gas-phase reaction CH3CHCH2 → CH2CHCH2 + H
functional: a collision-limit estimate on CCSD(T)//PBE0-D3(BJ) with Lindemann falloff
remark: not checked against measurements; the program warned about an electronic state
log₁₀ k$_{ub}$ (s⁻¹), upper bound at T = 300 °C and p(N$_{2}$) = 100 Pa: -17.1

gas-phase reaction Al(MeCp)(CH3)2 → AlH(CH3)2 + cyclo[C(CH2)CHCHCHCH]
functional: transition-state theory on ωB97M-V//PBE0-D3(BJ) with Lindemann falloff
remark: this method missed its lab check on main-group rates; the saddle lies below the separated products; a bond opens before this saddle, over an unknown barrier
log₁₀ k$_{ub}$ (s⁻¹), upper bound at T = 300 °C and p(N$_{2}$) = 100 Pa: -4.8

gas-phase reaction Rh(cod)Cp → Rh(cod) + Cp, cod: 1,5-cyclooctadiene
functional: a collision-limit estimate on CCSD(T)//PBE0-D3(BJ) with Lindemann falloff
remark: not checked against measurements
log₁₀ k$_{ub}$ (s⁻¹), upper bound at T = 300 °C and p(N$_{2}$) = 100 Pa: -17.4

gas-phase reaction Al(Me-amd)(C2H5)2 → Al(C2H5)2 + Me-amd, Me-amd: N,N'-dimethylacetamidinate
functional: a collision-limit estimate on CCSD(T)//PBE0-D3(BJ) with Lindemann falloff
remark: not checked against measurements; the program warned about an electronic state
log₁₀ k$_{ub}$ (s⁻¹), upper bound at T = 300 °C and p(N$_{2}$) = 100 Pa: -27.1

gas-phase reaction O2 → 2 O
functional: a collision-limit estimate on r2SCAN-D4//PBE0-D3(BJ) with Lindemann falloff
remark: not checked against measurements
log₁₀ k$_{ub}$ (s⁻¹), upper bound at T = 300 °C and p(N$_{2}$) = 100 Pa: -41.3

gas-phase reaction Rh(acac)3 → Rh(acac)2(CH3) + CH3C(O)CHCO, acac: acetylacetonate
functional: transition-state theory on r2SCAN-D4//PBE0-D3(BJ) with Lindemann falloff
remark: the same calculation in ωB97M-V missed its lab check on main-group rates; a bond opens before this saddle, over an unknown barrier
log₁₀ k$_{ub}$ (s⁻¹), upper bound at T = 300 °C and p(N$_{2}$) = 100 Pa: -6.7

gas-phase reaction Ru(hfac)2(CO)2 → Ru(hfac)2(CO) + CO, hfac: hexafluoroacetylacetonate
functional: a collision-limit estimate on PBE0-D3(BJ) with Lindemann falloff
remark: not checked against measurements
log₁₀ k$_{ub}$ (s⁻¹), upper bound at T = 300 °C and p(N$_{2}$) = 100 Pa: 1.7

gas-phase reaction Zn(C2H5)(hfac) → Zn(hfac) + C2H5, hfac: hexafluoroacetylacetonate
functional: a collision-limit estimate on PBE0-D3(BJ) with Lindemann falloff
remark: not checked against measurements
log₁₀ k$_{ub}$ (s⁻¹), upper bound at T = 300 °C and p(N$_{2}$) = 100 Pa: -5.3